Simulation summary

At the r2SCAN level, the (10-11) surface of Hf2Zr3N4 (space group P-3m1) (10.9 Å film) shows a work function Φ of 3.39 eV.
According to HSE06, the YSeO3F(010) surface (space group P2_1/m, monoclinic) (film thickness 14.0 Å) has a calculated bandgap of 5.48 eV.
At the rVV10 level, Na substituting for Mo in 2H-MoS2 (space group P63/mmc) (1 in 18) (remark: doubtful: the moment doesn't fit the electron count, so bands are partly filled on this k-mesh) shows a net spin magnetisation per cell of 1.112 μB and a highest spin moment of any atom of 0.125 μB.
At the r2SCAN+D3(BJ) level, ZrTiS2Se2 (space group Cm, monoclinic) shows a mass density of 4.419 g/cm3, a mean nearest-neighbour distance of 2.500 Å, an a of 24.87 Å, a cell parameter along the b axis of 3.609 Å, a c-axis lattice parameter of 6.248 Å and a conventional-cell β of 104.5 deg.
According to HSE06, Tl2PtCl6 (space group Fm-3m, cubic) has a calculated bandgap of 3.03 eV.
According to rev-vdW-DF2, the neutral gallium vacancy (V_Ga) (5-fold site) in La2Pd4Ga3Si (space group C222, orthorhombic) (30-atom supercell) has a near-Fermi-level density of states (DOS, window half-width ≈ 0.4 eV) of 0.552 states/eV per atom.
At the r2SCAN level, N substituting for C in Ta3ZnC2 (space group P63/mmc) (1 in 16) shows an a of 3.128 Å, a c-axis lattice parameter of 18.67 Å, an average distance from the impurity site to the 6 nearest atoms of 2.209 Å and a change in average atomic volume of -0.336 %.
At the optB86b-vdW level, CaRhSiN (space group P4/nmm, tetragonal) shows a near-Fermi-level density of states (DOS, window half-width ≈ 0.4 eV) of 0.183 states/eV per atom.
At the HSE06 level, the TaPt3Ni(001) surface (space group C2/c, monoclinic) (film thickness 8.9 Å) shows a near-Fermi-level density of states (DOS, window half-width ≈ 0.2 eV) of 0.616 states/eV per atom.
According to HSEsol, Zr3TaN (space group Pm-3m) has a calculated bandgap of 0.00 eV.
According to RS-DDH, CaGa2O4 (space group Fd-3m, cubic) has a calculated largest Eg near the Fermi energy of 5.482 eV and a calculated energy of the lowest unoccupied state relative to the highest occupied state of 5.482 eV.
According to PBEsol, the (010) surface of Pd2B (space group Pnnm) (7.6 Å film) (remark: doubtful) has a near-Fermi-level density of states (DOS, window half-width ≈ 0.2 eV) of 0.297 states/eV per atom.
At the vdW-DF2 level, Mo substituting for V in V3Ni (space group Pm-3n) (1 in 24) (remark: doubtful: it includes the strain energy of another functional's geometry) shows an energy of substitution of 0.34 eV.
At the PET-MAD-S 1.6 (machine-learned potential) level, La3PdSn3Ge2 (space group P-62m, hexagonal) shows a bulk elastic modulus of 60 GPa.
At the HISS level, Ca2MgCo2 (space group C2/m) shows a total magnetic moment per atom of 0.70 μ_B/atom.
At the r2SCAN+D3(BJ) level, a 2D sheet of Ni3GeTe2 (space group P6_3/mmc, hexagonal) (1L) shows a work function Φ of 4.40 eV.
According to vdW-DF3-opt2, the (10-10) surface of Ti3Cu4Si2 (space group P-62m) (5.2 Å film) (remark: doubtful: it includes the strain energy of another functional's geometry) has a γ_surf of 2.50 J/m².
According to GAM, a neutral hydrogen interstitial (H_i) in Y3Ir2In4 (space group P-6, hexagonal) (27-atom supercell) has a near-Fermi-level density of states (DOS, window half-width ≈ 0.4 eV) of 0.580 states/eV per atom.
At the r2SCAN level, a neutral manganese antisite on the tungsten site (Mn_W) in Ni3TeO6-type Mn2FeWO6 (40-atom supercell) shows a near-Fermi-level density of states (DOS, window half-width ≈ 0.4 eV) of 0.219 states/eV per atom, an electron spin polarization in an energy window around EF of -74.20 %, a net spin magnetisation per cell of 21 μB and a highest spin moment of any atom of 4.267 μB.
At the HSE06 level, the (001) surface of TaRhSi (space group Pnma) (10.9 Å film) shows a work function Φ of 4.11 eV.
According to vdW-DF2, the neutral strontium vacancy (V_Sr) in Sr2IrN2 (space group I4/mmm, tetragonal) (25-atom supercell) has a near-Fermi-level density of states (DOS, window half-width ≈ 0.4 eV) of 0.546 states/eV per atom.
According to r2SCAN, the (101) surface of MgZr5Zn4 (space group P4/mmm) (6.5 Å film) has a work function Φ of 3.93 eV.
According to PBEsol, a (0001)-cut slab of Ba2NiF6 (about 9 Å thick, orientation given in the ordered crystal's axes, with calcium in place of the outermost barium) has a total magnetic moment per atom of 0.22 μ_B/atom.
According to PBEsol, the NbV4Mn5(110) surface (space group P4/mmm, tetragonal) (film thickness 8.1 Å) (remark: doubtful) has a total magnetic moment per atom of 0.21 μ_B/atom.
At the QSGW level, zinc blende BP shows a median of the energy distribution of optical transitions of 6.963 eV.
According to PBEsol, Ru substituting for Cd in Cu2CdSiSe4 (space group Pmn21) (1 in 4) has an energy of substitution of 2.90 eV.
At the BEEF-vdW level, arsenic on the phosphorus site (As_P) (site 2 of 4) in SrP3 (space group C2/m, monoclinic) (site fraction 1/24) shows an energy of substitution of 0.27 eV.
According to r2SCAN+D3(BJ), the neutral tantalum vacancy (V_Ta) in TaPt2SSe5 (space group Cm, monoclinic) (pure-element reservoirs, 36-atom supercell) has an energy of formation of 2.45 eV.
At the HSE06 level, the Rb2ZrBr6(111) surface (space group Fm-3m, cubic) (film thickness 6.1 Å) shows an IP of 7.22 eV.
According to vdW-DF3-opt1, Sc2Pt10SbAs (space group I4/mmm, tetragonal) (remark: doubtful: the average over energy may be far from the value at the Fermi level itself, and can even change the other way) has a near-Fermi-level density of states (DOS, window half-width ≈ 0.4 eV) of 0.238 states/eV per atom.
At the PET-OMat-S (machine-learned potential) level, CdZn4Se3Te2 (space group Imm2, orthorhombic) shows a lowest q = 0 optical phonon frequency ν_opt (minus sign if imaginary) of 36.13 cm^-1.
At the r2SCAN+SOC level, the neutral platinum self-interstitial (Pt_i) in CaLa2Pt2 (space group P4/mbm, tetragonal) (pure-element reservoirs, 30-atom supercell) (remark: doubtful: it includes the strain energy of another functional's geometry) shows an energy of formation of -0.31 eV.